DFT results

Task: estimate the r2SCAN meta-GGA result for a neutral C interstitial in PtNi5Al6 [Cmmm] (36-atom cell).
Answer: density of electronic states g(E) within roughly 0.4 eV on either side of the Fermi level 0.355 states/eV per atom

Task: estimate the v2-sregTM result for LaYPd2In4 [Amm2].
Answer: theoretical energy gap 0.00 eV

Q: What does HSE06 hybrid DFT give for Hg substituting for Na (Hg_Na) in NaO₂Tl [P6₃/mmc, no. 194] (1/8 substitution)?
A: The energy of substitution is 3.02 eV.

Task: estimate the HSE06 hybrid DFT result for the (10-10) surface of CaAg2In [P63/mmc] (12.3 Å film) (remark: doubtful: it includes the strain energy of another functional's geometry).
Answer: surface energy σ 0.90 J/m2

Task: estimate the DFT (PBEsol) result for the (101) surface of AlFe₅Si₄ [P4/mmm, no. 123] (8.1 Å slab).
Answer: surface energy σ 3.19 J/m2

Task: estimate the r2SCAN+SOC result for TaW₇ [R-3m, no. 166].
Answer: density of electronic states g(E) within roughly 0.4 eV on either side of the Fermi level 0.330 states/eV per atom

Q: What does DFT (PBEsol) give for Cd substituting for In (Cd_In) in damiaoite (In₂Pt) (1/16 substitution)?
A: The energy of substitution is 0.33 eV.

Task: estimate the HSE06 hybrid DFT result for Au substituting for Nb (Au_Nb) in CNb₂ [P-3m1, no. 164] (1/18 substitution).
Answer: density of electronic states g(E) within roughly 0.4 eV on either side of the Fermi level 0.265 states/eV per atom